Calculated properties

CaScAu2 in P4/mmm | r2SCAN (remark: metallic, and in good metals electrons carry most of the heat) | bulk over shear modulus 2.73 | longitudinal sound speed 3.52 km/s | transverse sound speed 1.75 km/s | mean sound speed 1.96 km/s | Debye temperature 210 K | minimum lattice thermal conductivity 0.51 W/(m K)
orthorhombic Sc6Co5Ni in #65 | r2SCAN (remark: metallic, and in good metals electrons carry most of the heat) | bulk over shear modulus 1.56 | longitudinal sound speed 5.84 km/s | transverse sound speed 3.43 km/s | mean sound speed 3.80 km/s | Debye temperature 454 K | minimum lattice thermal conductivity 1.1 W/(m K)